- argutite (germanium(IV) oxide), nitrogen atom occupying an oxygen lattice site (N_O), charge 0, spin 1/2, about C2v symmetry, nucleus: Ge with 6 O at 1.88 to 1.91 Å, 4.35 Å from the atom with the most spin: DD-PBE0 on HSE06 geometries nuclear quadrupole coupling constant CQ of ⁷³Ge 13.9 MHz, net unpaired spin inside the atomic Voronoi polyhedron -0.001 electrons